Compound; System; Functional; Remark; Result
rutile-type TiO₂ with 1 Al and 1 V substituted on the Ti sublattice per 16-formula-unit cell; stress-free Cm structure, most stable atomic arrangement found; GGA-PBEsol; not checked against measurements; "frequency of the lowest optical mode at Γ in the 48-atom cell without LO-TO splitting 52 cm-1; highest optic-mode wavenumber at the Brillouin-zone centre (cell of 48 atoms, LO–TO splitting omitted) 836 cm-1"
OH-terminated amorphous TiO₂ (4.1 OH nm⁻²); "reaction [C4H9S]* + Ti(NMe2)4 → NMe2* + [C4H9S]Ti(NMe2)3 (Ti(NMe2)4 = tetrakis(dimethylamido)titanium) at a full inhibitor layer of butanethiol (bound by BuSH + OH* → C4H9S* + H2O; 2.7 per nm²), in-plane cell area 1.46 nm², pressure of the gas 10 Pa"; transition-state theory on rev-vdW-DF2//r2SCAN+rVV10; "not checked against measurements; in the adsorbed product the ligand only bridges to the surface; no saddle was found; one patch of a glass that a learned potential made; the products lie above the transition state; with estimated vibrations"; "log10 of the net turnover frequency in s⁻¹ at 150 °C, neglecting competing reactions 1.1; log10 of the net turnover frequency in s⁻¹ at 250 °C, neglecting competing reactions 1.6; log10 of the net turnover frequency in s⁻¹ at 350 °C, neglecting competing reactions 1.3"
a-InZnO (In:Zn = 1:1); "Zn atom (bonded to 3 O; to 4 O without the defect; 1.73 Å from the defect) at an O vacancy (charge 0; the missing O was bonded to 1 In and 3 Zn; nearest metals In at 1.7 Å, Zn at 1.7 Å, Zn at 1.7 Å, Zn at 2.6 Å and Zn at 3.3 Å)"; r²SCAN; "not checked against measurements; a learned potential made the glass; with the core hole its sign may differ"; "Zn 1s binding energy shift in the initial-state approximation, relative to the Zn mean in the pristine film 0.97 eV; initial-state Zn 1s core-level binding energy shift relative to the same atom in the defect-free structure 1.08 eV"
OH-terminated amorphous SiO₂ (4.1 OH nm⁻²); "reaction O-[C3H9Si]* + AlMe3 → O-AlMe2* + [C3H9Si]Me (AlMe3 = trimethylaluminium) at a full inhibitor layer of (dimethylamino)trimethylsilane (bound by SiMe3(NMe2) + H* → SiC3H9* + C2H7N; 2.8 per nm²), in-plane cell area 1.45 nm², pressure of the gas 10 Pa"; transition-state theory on optB88-vdW//r2SCAN+rVV10; "not checked against measurements; one patch of a glass that a learned potential made; the slab has a lower form; with estimated vibrations"; log10 of the forward rate constant from the adsorbed state (s⁻¹) at 250 °C -8.0
gas-phase dissociative ionization e⁻ + ZnMe2(NMe3) → ZnMe(NMe3)⁺ + CH3 + 2 e⁻; -; ωB97M-V//ωB97X-D3(BJ); not checked against measurements; 0 K thermochemical limit for the reaction 7.89 eV
hexafluorobutadiene adsorbed on β-Si3N4(0001) with 6.0 OH and 6.0 NH per nm²; coverage 0.67 per nm², intact; HSE06-D3//r2SCAN+rVV10; "not checked against measurements; the surface is metastable, as it has a lower form"; ΔE_ads (negative means binding) -0.43 eV
an isolated pair of neutral O and Pd atoms; lowest electronic state found, the interaction energy over the bare nuclei's repulsion; scalar-relativistic r2SCAN; not checked against measurements; "screening function φ(0.5 Å) 0.0698; screening function φ(0.6 Å) 0.0451; screening function φ(0.7 Å) 0.0290; screening function φ(0.8 Å) 0.0189; screening function φ(0.9 Å) 0.0124; screening function φ(1 Å) 0.00803"
clean GaAs(110) surface; O atom (bonded to C, and to Ga of the surface) of intact adsorbed acetic acid, surface concentration Γ = 0.74 nm⁻²; r2SCAN ΔSCF on r2SCAN+rVV10 geometries; "not checked against measurements; less sure, as electrons probably drifted into a level that the hole pulls down"; "O 1s BE shift (reference: O attached to C in AcOH vapor) -0.29 eV; electronic relaxation part of the oxygen 1s XPS shift, referenced to O attached to C in AcOH vapour -2.30 eV"
Pt(111), with a quarter layer of O in fcc hollows (2×2); "reaction Ru(dmbd)(CO)3 → Ru(dmbd)(CO)2* + CO* (dissociative adsorption; dmbd = 2,3-dimethylbutadiene), slab model with a 1.07 nm² lateral cell"; RPBE//r2SCAN+rVV10; "not checked against measurements; its electronic state is in doubt"; energy of reaction from isolated reactants to product, at the best site identified -0.17 eV
wurtzite AlN; point defect C_N, M_tot = 2 μ_B at q = +1, M_tot = 1 μ_B at q = 0; DD-r2SCAN; such barriers missed their lab check, and real ones can be far lower; Eb (Marcus), hole capture, q = 0 0.04 eV
step in which adsorbed NH₃ and adsorbed Cl react to give adsorbed NH₂ and adsorbed HCl on Al/Ni-terminated NiAl(110); -; optB88-vdW//rev-vdW-DF2; the same calculation in rev-vdW-DF2 missed its lab check; activation barrier from reactants adsorbed at infinite separation 1.43 eV
N + Cr system (two neutral atoms in free space); lowest state identified, atoms colliding head-on, vs. initial relative kinetic energy; scalar-relativistic r2SCAN; not checked against measurements; "minimum internuclear distance at a collision energy of 1 eV 1.209 Å; minimum internuclear distance at a collision energy of 3 eV 1.162 Å; minimum internuclear distance at a collision energy of 10 eV 1.054 Å; minimum internuclear distance at a collision energy of 30 eV 0.902 Å; minimum internuclear distance at a collision energy of 100 eV 0.713 Å; minimum internuclear distance at a collision energy of 300 eV 0.540 Å"